DFT results

Sb₂STe₂ (P3m1, No. 156), Se at the S position (site 2 of 3), 1 in every 9 substituted; PBE+D3(BJ); substitution energy: 0.04 eV
InTe, atomically thin sheet; DFT (PBEsol); electron affinity: 3.83 eV
Al2BN3, neutral N vacancy in a sheet, 24-atom cell; PW91; work function Φ: 2.51 eV
MgSc4In2HfO12 (C2); DFT-LDA (remark: doubtful: it includes the strain energy of another functional's geometry); mixing energy relative to MgSc₆HfO₁₂ and MgIn₆HfO₁₂ in the C2 structure: -5.647 meV per atom
CaMgH₄ (I4₁md, No. 109); DFT (PBE); V/N: 12.6 A^3/atom
SiGe(0001) surface (P6̄m2, No. 187), 19.4 Å thick hydrogen-passivated film; r2SCAN meta-GGA; calculated minimum direct energy gap: 0.960 eV
Sr₃Fe₂O₅(010) surface (Immm, No. 71), 3.8 Å thin film; HSE06 hybrid DFT; largest local magnetic moment (spin contribution): 3.186 Bohr magnetons
Sb₂Se₂Te (R3m, No. 160), atomically thin sheet, layer number N = 1; DFT-LDA; cleaving energy: 0.37 J/m^2
L11 PtAg(112̄0) surface, 9.7 Å thin film; DFT (PBEsol); average nearest-neighbor distance ⟨dNN⟩: 2.707 angstrom; film thickness (nucleus to nucleus): 8.483 angstrom; min. internuclear distance: 2.624 angstrom
MgPd5P (P4/mmm), Li substituting for Mg, 1 in 4; DFT (PBEsol); a: 3.881 angstrom; unit-cell parameter c: 6.836 angstrom; mean dopant–neighbour distance over the 12 closest atoms: 2.774 angstrom; volumetric strain based on volume per atom: -0.586 %
C11b Hf₂Cu(110) surface, 6.6 Å thin film; r2SCAN+rVV10; work function Φ: 4.12 eV
WMoO₆ (Pmc2₁, No. 26); r2SCAN meta-GGA; me*: 0.88 m₀
MgH₂MoO₅ (P1̄, No. 2); PBE0@PBE; calculated band gap: 6.58 eV
Ni₂Au(100) surface (C2/m, No. 12), 6.5 Å thin film; DFT (PBE); near-Fermi-level density of states (DOS, window half-width ≈ 0.2 eV): 1.567 states/eV per atom; electron spin polarization in an energy window around EF: -77.65 %; largest local magnetic moment (spin contribution): 0.768 Bohr magnetons
Hf₂SSeTe₂ (Cm, No. 8), neutral vacant Se site, vs. pure elements, 36 atoms/cell; DFT-LDA (remark: doubtful: it includes the strain energy of another functional's geometry); E_f: 3.14 eV
Sn₃S₄Se₂, atomically thin sheet; HSE06 hybrid DFT (remark: doubtful); electron affinity: 4.75 eV